Zr2Se3Te, neutral Va_Zr (next to 5 Se and 1 Te) in a sheet, relative to the pure elements, supercell of 24 atoms; r²SCAN; energy of formation 6.01 eV
La13Zn2 (space group P-1), neutral La interstitial, 30-atom cell, La-rich; vdW-DF-C09 (remark: doubtful: it includes the strain energy of another functional's geometry); energy of formation 0.75 eV
barium arsenide (Ba5As2) (space group P-1), neutral Va_Ba (4-fold site), 28-atom supercell, As-rich conditions; HSE06 (remark: doubtful: it includes the strain energy of another functional's geometry); energy of formation -0.23 eV
NpAsS (space group P4/nmm), neutral S_As, relative to the pure elements, supercell of 24 atoms; PBEsol; energy of formation -0.36 eV
PdK2F3Cl (space group Amm2), neutral Cl_Pd, relative to the pure elements, supercell of 28 atoms; vdW-DF (remark: doubtful: it includes the strain energy of another functional's geometry); energy of formation 2.15 eV
strontium tin sulfide (SrSnS2) (space group Pmn2_1), neutral Va_Sn, relative to the pure elements, supercell of 32 atoms; HSE06; energy of formation 0.47 eV
intermetallic Y3Rh2AgIn3 (space group P31m), neutral Rh_Y, relative to the pure elements, supercell of 27 atoms; PBEsol; energy of formation 2.37 eV
barium gold gallium germanide (Ba2Au4GaGe3) (space group P-4m2), neutral H_i, relative to the pure elements, supercell of 30 atoms; r²SCAN; energy of formation 0.18 eV
copper zinc germanide (Cu14ZnGe) (space group Amm2), neutral Va_Cu (site 2 of 7), relative to the pure elements, supercell of 48 atoms; LDA (remark: doubtful: it includes the strain energy of another functional's geometry); energy of formation 1.41 eV
LaKSiSe4 (space group P2_1), neutral Se_Si, relative to the pure elements, supercell of 28 atoms; PBEsol; energy of formation 3.01 eV
L21 InCu2Ce, neutral Va_In, relative to the pure elements, supercell of 32 atoms; BEEF-vdW (remark: doubtful: it includes the strain energy of another functional's geometry); energy of formation 2.52 eV
intermetallic RuFeIr4 (space group Pmmm), neutral Ru_Ir (next to 4 Fe, 7 Ir and 1 Ru), relative to the pure elements, supercell of 36 atoms; PET-OMat-S (machine-learned potential); energy of formation 0.16 eV